Calculated properties

tetragonal Ni6FeAs (P4/mmm, no. 123) | r2SCAN | width of the hyperbolic frequency range 0.00 eV | average imaginary part of the interband relative permittivity (800–2500 nm) 48